Compound, Space group, System, Theory, Frequency ω at which the normalized cumulative κL of 100 nm grains reaches 50% [cm-1], Frequency ω at which the normalized cumulative κL of 100 nm grains reaches 90% [cm-1]
SrCoGe2O6, C2/c, at 300 kelvin, r2SCAN+U, 74, 215
SrFeP2O7, P2_1/c, at 300 kelvin, r2SCAN+U, 61, 165
Y2Cu(SO4)2(TeO3)2, P-1, at 300 K, DFT-r2SCAN, 58, 261
magnesium nickel palladium oxide (MgNiPdO4), Imma, at 600 kelvin, r2SCAN+U, 97, 238
manganese zirconium sulfide (Mn2ZrS4), P4_122, at 300 kelvin, DFT-r2SCAN, 44, 107
La3CuGeS7, P6_3, at 600 kelvin, DFT-r2SCAN, 43, 95
molybdenum(VI) oxide (MoO3), R3c, at 600 kelvin, DFT-r2SCAN, 98, 402
Ti3Ni4Bi2Sb2, I-42m, at 600 K, DFT-r2SCAN, 56, 133
CuSeO4, C2/c, at 600 K, DFT-r2SCAN, 55, 228
WO(P2O7), C2/m, at 300 kelvin, r2SCAN+rVV10, 80, 406
Hg2P3Cl, C2/c, at 600 K, DFT-r2SCAN, 58, 267
gadolinium aluminum chromium sulfide (Gd3AlCrS7), P1, at 300 kelvin, DFT-r2SCAN, 38, 97
intermetallic TiFeIrAl, F-43m, at 300 kelvin, DFT-r2SCAN, 118, 301
Rb2GeSi3O9, P6_3/m, at 600 kelvin, DFT-r2SCAN, 82, 412
nickel cobalt cyclotetraphosphate (NiCoP4O12), C2/c, at 600 kelvin, r2SCAN+U, 87, 518
Cs6CaS4, P63mc, at 300 K, r2SCAN+rVV10, 20, 58
UP2S6, P4_2/m, at 600 kelvin, r2SCAN+rVV10, 33, 85
ordered Mg0.5Cd0.5O, Cm, at 300 kelvin, DFT-r2SCAN, 81, 250
holmium pentaphosphide (HoP5), P2_1/m, at 600 kelvin, DFT-r2SCAN, 66, 166
calcium zinc titanium oxide (CaZn2Ti2O7), Imm2, at 600 kelvin, DFT-r2SCAN, 84, 409
CuInSiS4, I-4, at 300 kelvin, DFT-r2SCAN, 50, 70
CaNi2TeO6, R3, at 300 K, r2SCAN+U, 86, 182
manganese titanium oxide (MnTi2O5), C2/c, at 300 kelvin, r2SCAN+U, 94, 299
BiCuNiS3, P212121, at 300 K, DFT-r2SCAN, 34, 119
TbScO3, Pnma, at 600 K, DFT-r2SCAN, 71, 368
SrCuScSe2S, Cmcm, at 600 kelvin, DFT-r2SCAN, 61, 171
bismuth manganese vanadium oxide (BiMnVO5), P-1, at 300 kelvin, r2SCAN+U, 47, 233
Mn2O3F, Amm2, at 300 K, r2SCAN+U, 154, 328
CdGaSbTe, R3m, at 600 kelvin, r2SCAN+rVV10, 48, 97
calcium bismuth selenide (Ca2Bi2Se5), P-3m1, at 600 kelvin, r2SCAN+rVV10, 46, 129
copper tungsten oxide (Cu3WO6), Pa-3, at 300 kelvin, DFT-r2SCAN, 34, 140
PdSiSe3, C2/m, at 600 kelvin, r2SCAN+rVV10, 61, 132